First-principles data

PET-OMat-S (machine-learned potential) run on Ba2CaOsO6 (Fm-3m), +0.75% biaxial strain in the (111) plane finished: energy relative to the unstrained cell = 0.941 meV/atom, mean in-plane stress, positive in tension = 1.337 GPa
DFT-LDA run on BN₂Sb (#51) finished: density of states within about 0.2 eV of the Fermi level = 0.459 states/eV per atom
GGA-PBE run on BaTi₂O₅ (barium dititanate) (#5) finished: formation energy = -3.10 eV per atom
MACE-MPA-0 (machine-learned potential) run on Al₅BSb₆ (#156) finished: volume = 28.0 Å³ per atom